A Co-on-Ta substitution (Co$_{Ta}$) in orthorhombic Ta$_{3}$N$_{5}$ (on the 4c site with 6 N neighbours at a mean 2.08 Å) was studied in DD-RSH-CAM (remark: this charge state isn't settled), where its Co–N nearest-neighbour bond length for charge -3 equals 2.04 Å and its off-center displacement of Co (charge state -3) equals 0.09 Å.